First-principles data

formula; space group; case; method; result; lab value
Sc2SrTe4; Pnma; -; r2SCAN+rVV10; "mass per unit volume 5.32 g/cm³; E_compound − E_competing phases -7 meV per atom; cohesion energy 4.53 eV per atom"; -
geikielite (magnesium titanate); -; -; r2SCAN+U; "mass per unit volume 3.89 g/cm³; E_compound − E_competing phases -18 meV per atom"; density = 3.85 g/cm³ (hexagonal, 298 K)
K2NiF4-type dicalcium silicate; -; -; r2SCAN; "mass per unit volume 3.87 g/cm³; E_compound − E_competing phases 157 meV per atom; cohesion energy 6.04 eV per atom"; Ca2SiO4 (β, P21/c): density = 3.28 g/cm³ (293 K)
AuCo2Y5; I4/mcm; -; r2SCAN; "mass per unit volume 6.60 g/cm³; E_compound − E_competing phases 36 meV per atom; cohesion energy 4.47 eV per atom; total DOS at the Fermi energy 0.83 per eV per atom"; -
Ta2Zr3C5; R-3m; -; r2SCAN+rVV10; "mass per unit volume 9.52 g/cm³; E_compound − E_competing phases 5 meV per atom; cohesion energy 8.27 eV per atom; total DOS at the Fermi energy 0.24 per eV per atom"; -
ordered Cd0.4Zn0.6S; C2; -; r2SCAN+rVV10; "mass per unit volume 4.51 g/cm³; E_compound − E_competing phases 9 meV per atom; cohesion energy 3.19 eV per atom"; -
LiHoO2; P21/c; -; r2SCAN; "mass per unit volume 6.67 g/cm³; E_compound − E_competing phases 13 meV per atom"; -
NbSrO4; P-1; -; r2SCAN+rVV10; "mass per unit volume 4.44 g/cm³; E_compound − E_competing phases 91 meV per atom; cohesion energy 6.22 eV per atom"; -
Cu2SrAs2; I4/mmm; -; r2SCANh; "mass per unit volume 6.43 g/cm³; E_compound − E_competing phases 8 meV per atom"; -
lithium iron arsenide; P4/nmm; -; r2SCAN; "mass per unit volume 4.84 g/cm³; E_compound − E_competing phases -11 meV per atom; cohesion energy 3.53 eV per atom; total DOS at the Fermi energy 0.08 per eV per atom"; -
Zn15PtO16; Cm; no spin; r2SCANh; mass per unit volume 6.27 g/cm³; -
Sc6AsS5; C2/m; -; r2SCAN; "mass per unit volume 3.85 g/cm³; E_compound − E_competing phases 11 meV per atom; cohesion energy 5.50 eV per atom; total DOS at the Fermi energy 0.50 per eV per atom"; -
GaZn2Sr3; C2/c; -; r2SCAN; "mass per unit volume 4.12 g/cm³; E_compound − E_competing phases 13 meV per atom; cohesion energy 2.15 eV per atom; total DOS at the Fermi energy 0.64 per eV per atom"; -
CaCoTiP3O12; R3c; -; r2SCAN; "mass per unit volume 3.14 g/cm³; E_compound − E_competing phases 25 meV per atom; cohesion energy 5.67 eV per atom"; -
magnesium chloride; Im-3m; -; r2SCAN+rVV10; "mass per unit volume 1.81 g/cm³; E_compound − E_competing phases 466 meV per atom; cohesion energy 3.24 eV per atom"; "MgCl2 (R-3m): cohesive energy = 3.54 eV per atom (heats of formation); MgCl2 (hexagonal, R-3m): density = 2.325 g/cm³ (observed)"
spinel Al5CuS8; -; -; r2SCAN; "mass per unit volume 3.06 g/cm³; E_compound − E_competing phases -12 meV per atom; cohesion energy 4.43 eV per atom"; Cu0.5Al2.5S4 (alloy, spinel, Fd-3m): density = 3.06 g/cm³ (X-ray density)
TiTaTe4; P-3m1; -; r2SCAN+rVV10; "mass per unit volume 7.49 g/cm³; E_compound − E_competing phases 19 meV per atom; cohesion energy 4.49 eV per atom; total DOS at the Fermi energy 0.60 per eV per atom"; -
HfCa2O4; Pbam; -; r2SCAN; "mass per unit volume 5.84 g/cm³; E_compound − E_competing phases 3 meV per atom; cohesion energy 6.65 eV per atom"; -
hexagonal perovskite Nb4Ba5O15; -; -; r2SCAN+rVV10; "mass per unit volume 6.31 g/cm³; E_compound − E_competing phases -58 meV per atom; cohesion energy 6.63 eV per atom"; -
Cd4Ag4Ba3; Immm; -; r2SCAN; "mass per unit volume 6.94 g/cm³; E_compound − E_competing phases 17 meV per atom; cohesion energy 2.28 eV per atom; total DOS at the Fermi energy 0.52 per eV per atom"; -
SnInCuSe4; I-4; -; r2SCAN; "mass per unit volume 5.37 g/cm³; E_compound − E_competing phases 6 meV per atom; cohesion energy 3.31 eV per atom"; SnInCuSe4 (tetragonal): density = 5.58 g/cm³ (calculated from X-ray cell)
TiCd31Se32; Pm-3m; -; r2SCAN; "mass per unit volume 6.86 g/cm³; E_compound − E_competing phases 99 meV per atom; cohesion energy 2.54 eV per atom; total DOS at the Fermi energy 0.06 per eV per atom"; -
ThZrC2; R-3m; no spin; r2SCAN; "mass per unit volume 8.97 g/cm³; cohesion energy 7.29 eV per atom; total DOS at the Fermi energy 0.155 per eV per atom"; -
Au32C; Pm-3m; no spin; r2SCAN; "mass per unit volume 18.33 g/cm³; cohesion energy 3.41 eV per atom; total DOS at the Fermi energy 0.344 per eV per atom"; -